* bilayer of GaSe-type Ga2SSe (S-Ga-Ga-Se from the bottom) on GaSe with its upper layer shifted 1/6 of the cell's long diagonal from AbbA AbbA stacking, sites lettered from the bottom, anions in capitals, strained to a common lattice, AbbA BccB is at 1/3: r²SCAN+rVV10 (remark: not checked against measurements) ΔE_stack w.r.t. AbbA BccB 43.11 meV per unit cell, distance from the top atomic plane of the lower layer to the bottom atomic plane of the upper layer 3.618 Å, change in electrostatic potential from the bottom vacuum to the top vacuum 226.4 mV
* parallel bilayer of GaSe-type GaTe with its upper layer shifted 1/6 of the cell's long diagonal from AbbA AbbA stacking, sites lettered from the bottom, anions in capitals, AbbA BccB is at 1/3: r²SCAN+rVV10 (remark: not checked against measurements) ΔE_stack w.r.t. AbbA BccB 52.07 meV per unit cell, distance from the top atomic plane of the lower layer to the bottom atomic plane of the upper layer 3.998 Å, change in electrostatic potential from the bottom vacuum to the top vacuum -6.5 mV
* bilayer of GaSe-type GaInSe2 (Se-Ga-In-Se from the bottom) on GaSe-type GaInSe2 (Se-In-Ga-Se from the bottom) midway between AbbA BccB and AbbA CaaC stacking, site letters run upward through the stack, cations lowercase and anions uppercase: HSE06-D3(BJ) on r²SCAN+rVV10 geometries (remark: not checked against measurements; sensitive to the layer spacing, which this method didn't relax) ΔE_stack w.r.t. AbbA BccB 25.69 meV per unit cell
* bilayer of GaSe-type Ga2SeTe (Se-Ga-Ga-Te from the bottom) in AbbA AbbA stacking, site letters run upward through the stack, cations lowercase and anions uppercase: HSE06-D3(BJ) on r²SCAN+rVV10 geometries (remark: not checked against measurements; sensitive to the layer spacing, which this method didn't relax) ΔE_stack w.r.t. AbbA BccB 130.49 meV per unit cell
* stack of two identically oriented GaSe monolayers with a lateral offset midway between those of AbbA BccB and AbbA CaaC, strain: -2% biaxial, stacking order: bottom → top, anions: uppercase: HSE06-D3(BJ) on r²SCAN+rVV10 geometries (remark: not checked against measurements; sensitive to the layer spacing, which this method didn't relax) ΔE_stack w.r.t. AbbA BccB 19.22 meV per unit cell